Computed values

Within HSE06+D3, monoclinic AsSeCl in P2_1/m is found to have a calculated smallest direct gap of 1.572 eV.